Calculations on TaInSeCl$_4$ (space group #5) with DFT-LDA yield a volume of 24.5 Å³/atom.
Calculations on BeCu$_2$I$_4$ (space group #121) with TM yield a formation energy of -0.42 eV/atom.
With r2SCAN meta-GGA, we obtain for CuBiZrS$_4$ (space group #74) a volume of 22.3 Å³/atom.
Calculations on Mo4W5 (space group P-3m1) with r2SCAN meta-GGA (remark: without LO-TO splitting) yield a highest zone-center phonon frequency of 257 cm-1.
Calculations on Ga2AlAsSb2 (space group Imm2) with HSE06 hybrid DFT yield a theoretical smallest direct gap of 1.276 eV and a hole mass (harmonic mean over directions) of 0.145 m_e.
Calculations on Hf$_2$Sn$_3$S$_{10}$ (space group #164) with r2SCAN+D3(BJ) yield a formation energy of -1.12 eV/atom.
Calculations on Ba$_2$NiAuAs$_2$ (space group #187) with DFT (PBEsol) yield a density of states within about 0.2 eV of the Fermi level of 0.594 states/eV per atom, a shear modulus (Hill average) of 29.50 GPa, a Young's modulus (Hill average) of 76.67 GPa, an elastic constant C11 of 117.5 GPa, an elastic constant C12 of 63.93 GPa and an elastic constant C13 of 34.55 GPa.
With DFT-LDA, we obtain for RhIrAl$_2$ (space group #225) an elastic constant C44 of 131.4 GPa, a Poisson's ratio (Hill average) of 0.315, a longitudinal speed of sound in a polycrystal of 5.833 km/s, a transverse speed of sound in a polycrystal of 3.030 km/s and an elastic Debye temperature of 428.7 K.